DFT results

- hexagonal Ni8CuAu3 in P-6m2, #187: EAM (force field) volume 13 Å³ per atom